Simulation summary

formula; symmetry; case; method; remark; result
amorphous InGaZnO4; -; "In atom (neighbours O at 2.12, 2.18, 2.21, 2.25, 2.33 and 2.48 Å; nearest metal Zn at 3.14 Å; 4.6 Å from the defect) at an O vacancy (charge +1; the missing O was bonded to 3 In and 1 Zn; nearest metals In at 2.1 Å, In at 2.3 Å, In at 2.4 Å, Zn at 2.4 Å and Zn at 3.0 Å)"; HSE06 on r2SCAN geometries; "not checked against measurements; a learned potential made the glass; it may ionize in a larger cell; this method's Ga and In couplings were 30 to 70% too small in two measured radicals; the isotropic part lacks core polarization; this form is never the stable one in HSE06"; "isotropic ¹¹⁵In hyperfine coupling 265 MHz; principal ¹¹⁵In hyperfine value (smallest in size) 260 MHz; principal ¹¹⁵In hyperfine value (middle in size) 261 MHz; principal ¹¹⁵In hyperfine value (largest in size) 274 MHz"
clean Co(0001); -; reaction Ru(C6H6)(chd) → Ru(chd)* + C6H6* (Ru(C6H6)(chd) = (benzene)(1,3-cyclohexadiene)ruthenium), 0.84 nm² cell, gas at 10 Pa; transition-state theory on r2SCAN+rVV10; "this method missed its lab check on sticking probabilities; a higher saddle may lie on the way; crowded by its periodic images; the adsorbed molecule has a nearly broken bond; the saddle may be that of another motion"; "Arrhenius activation energy of the reaction from the adsorbed state (250 °C) 0.81 eV; log10 of the prefactor of the reaction from the adsorbed state in s⁻¹ (250 °C) 12.6; log10 of the rate constant of the reaction from the adsorbed state in s⁻¹ (250 °C) 4.7; log10 of the forward rate per site in s⁻¹, ignoring the reverse reaction (250 °C) 4.1"
initially bare Si(100), with buckled dimers (p(2×2)), then modified (added F: 10.2 per nm²); -; recoil ejection of SiF2 from the surface, kick along the outward normal to the group SiF2 as a whole, which has 2 Si-Si bonds to the surface and whose Si lies 1.49 Å below the highest atom, 1.18 nm² cell at 0 K, one trajectory after a recoil of 5.413 eV; r2SCAN molecular dynamics; -; rise of the SiF2 (at 244.73 fs) 3.52 Å
the gas-phase oxidative addition Pt(CH3)2 + SiH4 → PtH(SiH3)(CH3)2; -; -; ωB97X-D3(BJ); "a species has a lower, rearranged form; the bond is only partly broken in the product"; "Si-H distance (broken bond, in the product) 1.70 Å; Si-H Mayer bond order (broken bond, in the product) 0.48; Pt-Si distance (new bond in the product) 2.38 Å; Pt-Si Mayer bond order (new bond in the product) 0.73; Pt-H distance (new bond in the product) 1.69 Å; Pt-H Mayer bond order (new bond in the product) 0.45"
Ir1 Zr1; Cmcm; (101) top surface, current in that plane and perpendicular to [10-1], single crystal with fully diffuse surfaces; r2SCAN + a Boltzmann size-effect model; "not checked against measurements; its bulk resistivity comes from a calculation that missed its lab check"; "thin-film resistivity at 295 K (5 nm thick) 95.8 μΩ cm; thin-film resistivity at 295 K (10 nm thick) 70.9 μΩ cm; thin-film resistivity at 295 K (20 nm thick) 56.6 μΩ cm"
the reaction BNB* → BN* + B* on Ru(0001); -; -; harmonic transition-state theory on optB88-vdW//rev-vdW-DF2; the same calculation in rev-vdW-DF2 missed its lab check on barriers; "log10 of the forward rate constant in s⁻¹ (200 °C) -4.0; log10 of the forward rate constant in s⁻¹ (300 °C) -1.1; log10 of the forward rate constant in s⁻¹ (400 °C) 1.0; log10 of the backward rate constant in s⁻¹ (300 °C, per site at unit coverages) 4.7"
Hg1 K1; P-1; r2SCAN structure, axes a < b < c; LAK + Boltzmann transport with a constant mean free path; not checked against measurements; "transverse orbital magnetoresistance Δρ/ρ (averaged over three axes, with field times mean free path at 100 T nm) 3.3 %; transverse orbital magnetoresistance Δρ/ρ (averaged over three axes, with field times mean free path at 1000 T nm) 59 %; longitudinal orbital magnetoresistance Δρ/ρ (averaged over three axes, with field times mean free path at 100 T nm) 1.7 %; longitudinal orbital magnetoresistance Δρ/ρ (averaged over three axes, with field times mean free path at 1000 T nm) 25 %"
reaction CH* → C* + H* on Ni/Si-terminated NiSi(111) precovered with 7.8 Si per nm²; -; 1.16 nm² cell; r2SCAN+rVV10//rev-vdW-DF2; "the same calculation in rev-vdW-DF2 missed its lab check on clean surfaces' barriers; the surface itself rearranges"; "activation barrier from the adsorbed reactant 2.02 eV; reverse activation barrier from the separately adsorbed products 1.56 eV"
HfO2 in non-crystalline form; -; reaction Hf-O + HCl → Hf-Cl + H-O of one molecule with one Hf-O bond, at one 2.1 Å bond picked as typical, with the attacked Hf bonded to 7 O, and the leaving O to 3 Hf at angles of 110° and 118° to the bond, in the product; r2SCAN+rVV10; "a learned potential made the glass; other bonds change too; the molecule falls apart with no barrier; the attacked bond doesn't fully break"; "Bader charge of the attacked Hf 2.63 e; Bader charge of the leaving O -1.35 e; Bader charge of the molecule's Cl -0.69 e; Bader charge of the transferred H 0.64 e"
amorphous oxide with a metal composition of In:Ga:Zn = 1:2:1; -; "In atom (neighbours O at 2.14, 2.15, 2.17, 2.19, 2.34 and 2.36 Å; nearest metal Zn at 2.93 Å), defect-free, quenched sample 2"; r²SCAN; "not checked against measurements; a learned potential made the glass"; initial-state In 1s binding-energy shift (relative to its element's mean in the defect-free film) 0.09 eV
Al/Ni-terminated NiAl(110) with one Al atom 4.2 Å below the surface replaced by Pd; -; -; r2SCAN+rVV10 on rescaled rev-vdW-DF2 geometries; the same calculation in rev-vdW-DF2 missed its lab check on pure metals; substitution energy (Pd taken from solid Pd, Al returned to solid Al) 1.01 eV
the first transition state in the aqueous cleavage of the Al-As bond of AlCl2(H2O)-AsH2 (a cluster model of AlAs) by acid hydrolysis with H3O⁺; -; "3 further explicit waters, etchant at 1 mol/L, hydrolysis; at this point: H transfer"; ωB97M-V/SMD//B3LYP-D4; -; "Al-As Wiberg bond order (bond to the leaving group) 0.75; intrinsic atomic orbital charge on the central Al 1.05 e; intrinsic atomic orbital charge on the leaving As 0.02 e"
dipolar dissociation (DD) channel e⁻ + TiHF3 → H⁻ + [TiF3]⁺ + e⁻ (gas phase); -; -; PBE0-D3(BJ)//ωB97X-D3(BJ); not checked against measurements; thermochemical threshold energy at 0 K 11.04 eV
Sb-doped, O-deficient tetragonal Hf0.5Zr0.5O2 (P42/nmc) with Sb on 6.25% of cation sites and compensating vacancies on 1.56% of O sites; -; stress-free, one quasi-random Hf15Zr15Sb2O63 cell; r2SCAN+rVV10; the tetragonal cell is distorted, and is tetragonal only on average; volume per cation site 33.76 Å³
TiN(111), with a full layer of O in the places of the next N, and H on one O in three; -; In atom (bonded to 3 C, and to O of the surface) of intact adsorbed InMe3, coverage 1.08 per nm²; r2SCAN ΔSCF on r2SCAN+rVV10 geometries; "not checked against measurements; an idealized termination; the hole is probably overscreened in this small cell"; "core-level In 3d5/2 binding-energy shift (relative to In bonded to 3 C in gaseous InMe3, after adding the adsorbate-free surface's work function) -2.61 eV; final-state (screening) part of the In 3d5/2 shift (relative to In bonded to 3 C in gaseous InMe3, after adding the adsorbate-free surface's work function) -1.61 eV"
L21 Ni2CuSb; -; r2SCAN structure; HSE06 + Boltzmann transport with a constant mean free path; "the same calculation in r2SCAN missed its lab check; the lattice has imaginary phonons at 295 K in one or more functionals"; ordinary weak-field Hall coefficient at 295 K (negative if electron-like) 0.581 ×10⁻¹⁰ m³/C
gaseous SiH2Cl2⁻; -; doublet, anion of: dichlorosilane (DCS); ωB97X-D3(BJ); -; "Si-H distance (center to ligand) 1.490 Å; Si-Cl distance (center to ligand) 2.298 Å; Cl-Si-Cl angle 165 degrees; smallest Cl-Si-H angle 94 degrees; largest Cl-Si-H angle 95 degrees; H-Si-H angle 109 degrees"
amorphous SiO2 with 4.1 OH per nm²; -; "MoF6 adsorbed on a full inhibitor layer of butylphosphonic acid (bound by BuPO3H2 + OH* → PC4H10O3* + H2O; 3.4 per nm²), 1.45 nm² cell, gas at 10 Pa"; transition-state theory on optB88-vdW//r2SCAN+rVV10; "not checked against measurements; one patch of a glass that a learned potential made; the slab has a lower form; with estimated vibrations"; log10 of the equilibrium fractional coverage by the intact molecule, ignoring reactions (400 °C) -6.6
InAs (indium arsenide); -; Pd_{i}; DD-RSH-CAM; -; "distance from the Pd atom to its nearest neighbour, As (charge +1) 2.54 Å; distance from the Pd atom to its nearest neighbour, As (charge 0) 2.57 Å"
WSSe/WSSe bilayer (AbA BcB, bottom layer Se-W-S, top layer S-W-Se, both read upward); -; sites lettered from the bottom, anions in capitals, in an applied vertical field D/ε0, positive upward, atoms held fixed, steps are vacuum above minus below, without the applied field's own drop; rev-vdW-DF2; not checked against measurements; electrostatic potential step at 2 V/nm 2103.3 mV
gas-phase dissociation MoMeCl2⁺ → MoCl2⁺ + CH3; -; -; ωB97M-V//ωB97X-D3(BJ); not checked against measurements; dissociation energy at 0 K 2.69 eV
perovskite SrSnO3; -; (001) film at +3% biaxial strain, space group Pnma, pseudocubic axes a ≤ b; PBEsol; not checked against measurements; "lattice constant a 4.166 Å; lattice constant b 4.166 Å; lattice constant c 3.959 Å; volume per formula unit 68.69 Å³; mean bond angle at the anions that join octahedra 155.8 degrees"
Hf2Si (dihafnium silicide); I4/mcm; 0.2 at.% excess Hf; PBEsol + transition-state theory with r2SCAN vibrations; "the same calculation in r2SCAN missed its lab check on diffusion in compounds; a lower path may exist"; "Arrhenius activation energy at 300 °C of the net-transport (not tracer) diffusivity of Si (in the basal plane) 5.69 eV; log10 of the net-transport (not tracer) diffusivity of Si in cm²/s at 100 °C (in the basal plane) -78.5; log10 of the net-transport (not tracer) diffusivity of Si in cm²/s at 300 °C (in the basal plane) -51.6; log10 of the net-transport (not tracer) diffusivity of Si in cm²/s at 400 °C (in the basal plane) -44.2"
InP (indium phosphide); -; Ir_{In}, net spin 0 μB at charge +2 and 1 μB at charge +1; r²SCAN; -; "mass-weighted displacement ΔQ between the charge states (+2/+1) 2.23 amu^½ Å; largest displacement of an atom between the charge states (+2/+1) 0.10 Å"
amorphous In-Ga oxide (In:Ga = 3:1); -; "In atom (bonded to 6 O; to 5 O without the defect; 2.71 Å from the defect) at interstitial H (charge +1; as a hydroxyl; nearest metals In at 2.5 Å, In at 2.7 Å, In at 2.7 Å, In at 2.9 Å and In at 3.2 Å)"; r²SCAN; "such values missed their lab check, which had only other elements; a learned potential made the glass"; "quadrupole coupling C_Q of ¹¹⁵In 136 MHz; field-gradient asymmetry η 0.64"
interstitial O in amorphous In-Zn-O with an In/Zn atomic ratio of 1/1; -; at a site where it rests at charge 0 as a peroxide ion, with O bonded to Zn at 1.96 Å, In at 2.13 Å, and O bonded to Zn at 1.92 Å, In at 2.35 Å, Fermi level at the conduction band minimum, against ½O2; HSE06 (relaxed in HSE06); "a learned potential made the glass; not checked against measurements, and a related check on crystals missed; one site in one model"; "formation energy (charge 0) 0.87 eV; formation energy (charge -2) -0.63 eV"
the gas-phase reaction AlMe2(OSiH3) → AlMe2 + OSiH3; -; -; a collision-limit estimate on ωB97M(2)//PBE0-D3(BJ); not checked against measurements; "log10 of an upper bound on the high-pressure rate constant in s⁻¹ (200 °C) -46.5; log10 of an upper bound on the high-pressure rate constant in s⁻¹ (300 °C) -35.3; log10 of an upper bound on the high-pressure rate constant in s⁻¹ (400 °C) -27.4"
bixbyite indium oxide; Ia-3; nearest-neighbor C_{O}–Zn_{In} pair, charge +3, C1 symmetry; HSE06 at r2SCAN's lattice; -; mean distance from C to 2 O neighbours (for the defect's C) 1.278 Å
rock-salt MgO supercell with 1 of its 16 Mg atoms replaced by Ba; -; stress-free; r2SCAN+rVV10; not checked against measurements; energy relative to 0.937 rock-salt MgO + 0.063 rock-salt BaO 314.7 meV per formula unit
w-GaN:Sc with Sc at 16.7% of cation sites; -; stress-free, one quasi-random Ga40Sc8N48 cell; r2SCAN+rVV10; -; "mean Bader charge of Ga 1.65 e; mean Bader charge of Sc 1.90 e; mean Bader charge of N -1.70 e"
Laves phase Mg2Cu3Si; -; -; HSE06; not checked against measurements; "product ρλ of resistivity and mean free path (constant mean free path, along a) 21.2 ×10⁻¹⁶ Ω m²; product ρλ of resistivity and mean free path (constant mean free path, along c) 9.49 ×10⁻¹⁶ Ω m²; product ρλ of resistivity and mean free path (constant mean free path, averaged over directions) 15.0 ×10⁻¹⁶ Ω m²"
fourth transition state in the aqueous cleavage of the Si-N bond of SiF3-NHSiH3 (a cluster model of silicon nitride) by water (helped by H2SO4); -; "3 further explicit waters, etchant at 1 mol/L, its parts already together, associative path; at this point: 2 H transfers"; ωB97M-V/SMD//B3LYP-D4; -; "Si-N Wiberg bond order (bond to the leaving group) 0.45; intrinsic atomic orbital charge on the central Si 1.95 e; intrinsic atomic orbital charge on the leaving N -0.93 e"